H-terminated Si(110), reaction Ge2H6(g) + H* → GeH3* + GeH4(g) (exchange with a surface group; the molecule's Ge atom gives one of its own H atoms to the leaving group, and takes the surface's) at a surface Si atom, surface supercell of 1.25 nm² by r²SCAN+rVV10 → d_Ge-Si (new bond, final state) 2.39 angstrom, d_Ge-H (new bond, final state) 1.52 angstrom
H-terminated Si(001)-(2×1) with one subsurface Ge atom directly below the reaction site, reaction Ge2H6(g) + H* → GeH3* + GeH4(g) (exchange with a surface group; the molecule's Ge atom gives one of its own H atoms to the leaving group, and takes the surface's) at a surface Si atom, surface supercell of 2.36 nm² by r²SCAN+rVV10 → d_Ge-Si (new bond, final state) 2.37 angstrom, d_Ge-H (new bond, final state) 1.53 angstrom
H-covered Si(001)-2×1, with one C atom just under the site, reaction Ge2H6(g) + H* → GeH3* + GeH4(g) (exchange with a surface group; the molecule's Ge atom gives one of its own H atoms to the leaving group, and takes the surface's) at a surface Si atom, 2.36 nm² cell by r²SCAN+rVV10 → d_Ge-Si (new bond, final state) 2.38 angstrom, d_Ge-H (new bond, final state) 1.53 angstrom